Calculated properties

fluorine-assisted abstraction BH3* + F* → BH2* + HF* on Ir(111) precovered with 7.8 F per nm², supercell area of 1.03 nm² | harmonic transition-state theory on rev-vdW-DF2 (remark: this method missed its lab check on clean surfaces' barriers; may be too fast, as any rise to the separated fragments isn't counted) | log10 of the forward rate constant in s⁻¹ (200 °C, per site at unit coverages): 7.7 | log10 of the forward rate constant in s⁻¹ (300 °C, per site at unit coverages): 8.7 | log10 of the forward rate constant in s⁻¹ (400 °C, per site at unit coverages): 9.3
splitting of Ga(OH)2(H2O)-NHGa(OH)2(H2O) (model cluster for GaN) at its Ga–N bond by aqueous HF with two etchant molecules taking part, 1 M pre-complexed etchant, +3 explicit H2O, new metal-ligand bond forms first | PBE0-D3(BJ)/SMD//B3LYP-D4 (remark: this method missed its lab check; rough, as its top isn't a saddle; the metal has fewer neighbors than in many solids, so may react far more easily than its film; the metal may hold too few waters; ωB97M-V's barriers on metals are below measured ones; forms with a further bridge, which can be much lower, were left out) | Gibbs energy barrier at 25 °C (largest rise from the reactants or any minimum reached first): 61.9 kJ/mol | log10 of the Eyring rate per bond in s⁻¹ (25 °C, 1 mol/L of preassociated etchant): 1.9
sphalerite-structure AlN:Nd (33.3 at.% of cations), zero pressure, one Al32Nd16N48 SQS | r²SCAN (remark: the same calculation in HSE06 missed its lab check; 4f levels left out) | theoretical band gap (counting any defect levels): 2.72 eV
molecular O2 at an interstitial site in a-InGaZnO4 generated with a cooling rate of 3 K/ps, site next to a void, relaxing at q = 0 to triplet O2 with no O–metal bonds, Fermi level at the CBM, referenced to gas-phase O2 | HSE (remark: a learned potential made the glass; not checked against measurements, and a related check on crystals missed; without dispersion; one site in one model) | formation energy (charge 0): 1.32 eV | formation energy (charge -1): 0.61 eV | formation energy (charge -2): 0.22 eV